HSE06 gives the (1 0 0) surface plane of CdZn₂Te₃ (Cmc2₁, orthorhombic) (thickness t = 19.7 Å) a calculated band gap of 2.28 eV.
r2SCAN-L predicts that CaRhO₃ (Cmcm, orthorhombic) has a density of states within about 0.4 eV of the Fermi energy of 0.367 states/eV per atom, a spin polarization ratio near the Fermi energy of -49.94 % and a highest spin moment of any atom of 0.558 Bohr magnetons.
PBEsol predicts that a neutral W vacancy (next to 6 C) in TaWCN (P-6m2) (32-atom cell) has a density of states within about 0.4 eV of the Fermi energy of 0.252 states/eV per atom.
PET-OMAD-S (machine-learned potential) predicts that Mg4SiGe3P2As6 (P1) has an arithmetic mean of the Voigt and Reuss shear moduli of 25.84 GPa, an aggregate Young's modulus Y (VRH) of 67.60 GPa, an ω_max(Γ) of the simulation cell of 438.1 cm⁻¹, an energy of mixing ΔE_mix (reference states: Mg₂Si₂PAs₃ and Mg₂Ge₂PAs₃, both in space group C2) of 0.498 meV atom⁻¹, a Poisson's ratio (Voigt–Reuss–Hill average) of 0.308 and a polycrystalline P-wave velocity of 4.979 km s⁻¹.